scalar-relativistic r²SCAN run on an isolated pair of neutral Co and Te atoms, lowest electronic state found, the interaction energy over the bare nuclei's repulsion (remark: not checked against measurements) finished: screening function (0.7 Å apart) = 0.0227, screening function (0.8 Å apart) = 0.0159, screening function (0.9 Å apart) = 0.0113
HSE06 on r²SCAN geometries run on amorphous InGaZnO4 of low density (5.53 g/cm³), In atom (bonded to 5 O; 3.07 Å from the defect) at an O vacancy holding one H (charge -1; as H on metal; the missing O was bonded to 3 In and 1 Ga; nearest metals Ga at 2.0 Å, In at 2.2 Å, In at 2.3 Å, In at 2.7 Å and In at 3.0 Å) (remark: such values missed their lab check, which had only other elements; a learned potential made the glass; metals trap two of the electrons, and in HSE06 such forms are almost never as stable as charge +1) finished: quadrupole coupling C_Q of ¹¹⁵In = -311 MHz